Calculated properties

Q: What does PBE give for rock-salt LiI?
A: The volumetric mass density is 4.07 g cm⁻³, the decomposition energy (negative if stable) is 39 meV per atom and the cohesion energy is 2.66 eV per atom.
In experiments on it, the density is 4.06 g/cm³ (298 K) and the cohesive energy is 2.77 eV per atom (NaCl structure).

Q: What does PBEsol+DMFT at 1200 K with a fixed double counting, paramagnetic give for NbMnCo2 (space group Fm-3m) (double counting: fixed, kelvin: 1200)?
A: The charge gap of the paramagnetic DMFT solution is 0.0 eV, the maximum persistent local moment μ_loc (one Cartesian component, paramagnetic DMFT) is 3.5 μ_B and the largest DMFT instantaneous on-site magnetic moment (z component) is 3.63 μ_B.

Q: What does r2SCAN give for GdPd2Si2 (space group I4/mmm)?
A: The volumetric mass density is 8.25 g cm⁻³, the decomposition energy (negative if stable) is -89 meV per atom, the cohesion energy is 5.27 eV per atom and the density of states at the Fermi energy is 0.43 per eV per atom.

Q: What does r2SCAN+U give for LiFe4RuO8 (space group No. 12)?
A: The calculated band-gap energy is 0.34 eV.

Q: What does HSE06 give for Tl3BaInTe3 (space group No. 42)?
A: The calculated minimum vertical gap between the valence and conduction bands is 0.94 eV.

Task: estimate the r2SCAN+rVV10 result for PbP2O6 (space group No. 2).
Answer: volumetric mass density 4.60 g cm⁻³ and cohesion energy 5.23 eV per atom
In the lab, PbP2O6 (amorphous) shows a density of 5 g/cm³ (melt-quenched glass).

Task: estimate the r2SCAN+rVV10 result for TlBa2InS4 (space group No. 40).
Answer: magnetization M 0.00 Bohr magnetons per atom

Task: estimate the r2SCAN result for Chevrel-phase GdMo6S8.
Answer: ΔE_f -1.07 eV per atom